First-principles data

Formula & Case & Method & Remark & Result \\
\hline
w-aluminum nitride & O_N–Y_Al center, charge state +1 & r2SCAN & such values missed their lab check & initial-state N 1s binding-energy shift from the perfect crystal (one atom 2.7 Å from the defect's centre) 0.21 eV; initial-state N 1s binding-energy shift from the perfect crystal (mean over 2 atoms 2.8 Å from the defect's centre, the lower in value of 2 sorts there) 0.06 eV; initial-state N 1s binding-energy shift from the perfect crystal (one atom 2.8 Å from the defect's centre, the higher in value of 2 sorts there) 1.11 eV; initial-state N 1s binding-energy shift from the perfect crystal (mean over 2 atoms 3.1 Å from the defect's centre) 0.76 eV; initial-state N 1s binding-energy shift from the perfect crystal (mean over 2 atoms 3.2 Å from the defect's centre) 0.71 eV; initial-state N 1s binding-energy shift from the perfect crystal (mean over 2 atoms 3.5 Å from the defect's centre) 0.55 eV \\
c-boron nitride & V_N–H_i center, charge state +2 & r2SCAN & such values missed their lab check; the H fills the vacancy & initial-state N 1s binding-energy shift from the perfect crystal (mean over 3 atoms 2.4 Å from the defect's centre) 1.37 eV; initial-state N 1s binding-energy shift from the perfect crystal (mean over 5 atoms 2.5 Å from the defect's centre) 1.60 eV; initial-state N 1s binding-energy shift from the perfect crystal (mean over 3 atoms 2.6 Å from the defect's centre) 1.66 eV \\